* polar orthorhombic (Pca21) ZrO2 with N on 1.56% of the anion sites and H on 1.56% of the anion sites, stress-free, Zr32O62NH cell, uniform polarization reversal with oxygen crossing the cation planes, through Pbcm: r2SCAN+rVV10 average relative displacement of anions and cations on polarization reversal 0.704 Å, path-averaged effective charge of an anion -1.99 e
* BN [F$\bar{4}$3m], carbon at the boron position adjacent to carbon at the boron position ($\mathrm{C_{B}}$–$\mathrm{C_{B}}$), charge 0, C2v symmetry, atom: the other of the defect's two C, with 3 N and 1 C as neighbours: HSE06 at r2SCAN's lattice largest wavenumber from the one-atom partial Hessian (rest of the lattice frozen) 1095 cm-1
* GaAs(110) slab, initially bare, with Br surface coverage of 4.4 atoms per square nanometre, reaction 1/2 Br2(g) → Br(surface), surface area of 1.35 nm² per cell: rev-vdW-DF2//r2SCAN+rVV10 (remark: r2SCAN+rVV10 missed its lab check on metals; a rebuilt layer, which a real surface needn't reach) mean ΔE$_{rxn}$ from zero up to this coverage -1.51 eV, avg. reaction energy, initial coverage 3.0 nm⁻², final coverage as stated -1.37 eV
* the aqueous cleavage of the Hf-O bond of Hf(OH)3-OTi(OH)3 (a cluster model of doped or mixed HfO2) by H2O2 (keeping its O-O bond), 3 further explicit waters, etchant at 1 mol/L, a path on which the metal first binds the new group: LC-ωPBE-D3(BJ)/SMD//B3LYP-D4 (remark: this method missed its lab check; the change with temperature is unreliable; the metal has fewer neighbors than in many solids, so may react far more easily than its film; the metal may hold too few waters; ωB97M-V's barriers on metals are below measured ones; forms with a further bridge, which can be much lower, were left out) log10 of the Eyring rate constant per bond (s⁻¹) at 80 °C and 1 M etchant 4.0
* surface reaction cyclo[C(CF$_{3}$)CHC(CF$_{3}$)OSiHO](ads) → SiHOC(CF$_{3}$)(CHC(CF$_{3}$)(O))(ads) on Ir(111): harmonic transition-state theory on RPBE//rev-vdW-DF2 log10(k$_{f}$/s⁻¹) at 200 °C 4.6, log10(k$_{f}$/s⁻¹) at 300 °C 6.0, log10(k$_{f}$/s⁻¹) at 400 °C 7.0, log10 of the reverse rate constant in s⁻¹ at 300 °C 11.6
* Ta-terminated (0001) face of θ-TaN, ordered monolayer of the carboxylic acid C5H10O2 (R-COOH → RCOO* + ½ H2, R = butyl), molecular coverage 4.48 nm⁻², 1 per periodic cell: optB88-vdW on rev-vdW-DF2 geometries (remark: not checked against measurements; the uncoated surface has a lower, rebuilt form; a carboxylate has bent over, and binds through its carbon too) SAM formation energy per molecule vs the unfunctionalized surface and gas-phase precursor (negative if exothermic) -3.53 eV
* amorphous InGaZnO_x (In/Ga/Zn molar ratio 3/2/1), O atom (bonded to 2 In and 2 Ga; to 1 In and 2 Ga without the defect; 3.25 Å from the defect) at an O vacancy with one H 6.8 Å away (charge +1; as H on metal; the missing O was bonded to 2 In, 1 Ga and 1 Zn; the metals nearest to the vacant site are Zn at 1.9 Å, In at 1.9 Å, Ga at 2.3 Å, In at 2.5 Å and In at 3.4 Å): DFT (r2SCAN) (remark: not checked against measurements; a learned potential made the glass; includes a lasting rearrangement of the glass; without the cell's charged background, about 0.2 eV higher per unit of positive charge; with the core hole its sign may differ) initial-state chemical shift of the O 1s binding energy from its mean in the defect-free film -0.05 eV, O 1s binding energy shift in the initial-state approximation, relative to the same atom without the defect -0.05 eV
* hexafluoroacetylacetone (enol) adsorbed on bare Pt(111), coverage 0.94 per nm², intact: r2SCAN+rVV10 (remark: this method missed its lab check) E$_{ads}$ (negative for stable adsorption) -1.67 eV
* amorphous indium zinc oxide with an atomic In:Zn ratio of 1:2, O atom (neighbours Zn at 1.99 Å (which has 4 O), Zn at 2.01 Å (4 O), Zn at 2.01 Å (4 O), In at 2.08 Å (4 O); 2.63 Å from the defect) at an O vacancy (charge 0; the missing O was bonded to 2 In and 1 Zn; nearest metals In at 1.6 Å, Zn at 1.6 Å, In at 2.1 Å, Zn at 2.9 Å and Zn at 3.2 Å): r2SCAN with a full core hole (remark: such values missed their lab check; a learned potential made the glass) oxygen K-edge absorption threshold shift ΔE relative to the same atom in the absence of the defect -0.79 eV, E$_{centroid}$(with defect) − E$_{centroid}$(without defect) for the same atom's O K-edge absorption -0.18 eV
* amorphous HfO$_{2}$ with a surface OH density of 6.7 nm⁻², band of the Hf-O stretch of O bonded to Hf and Mo (mixed with the Mo-O stretch of OH bonded to Hf and Mo; Hf-O stretch of OH bonded to Hf and Mo; the higher in wavenumber of 2 such; one mode per cell) at the reacting site after the step O-H* + MoO2Cl2 → O-MoO2Cl* + HCl, in-plane cell area of 1.2 nm²: DFT-PBEsol (remark: not checked against measurements; one small patch, and a learned potential made the glass; the product may have lower forms) infrared intensity I$_{⊥}$ (per cell, field perpendicular to the surface plane) 0.3 km/mol
* Σ = 5 (310) symmetric tilt boundary about [001] in fcc copper decorated with substitutional zinc, GB area per Zn atom 0.20 nm², pulled perpendicular to the GB at 0 K with Poisson contraction suppressed, GBs spaced 12 Å apart in a 40-site bicrystal of minimum transverse size 3.6 Å: DFT (r2SCAN) mean lateral stress at the peak normal stress (tension positive) 11.2 GPa, shear stress τ on the boundary plane at maximum σ$_{n}$ 0.3 GPa
* Pt(MeCp)Me3 adsorbed on 4H-SiC(0001), with one H on each top Si atom, not dissociated, surface concentration 1.02E14 cm-2: r2SCAN+rVV10 shortest non-bonded adsorbate H to surface H distance 2.31 Å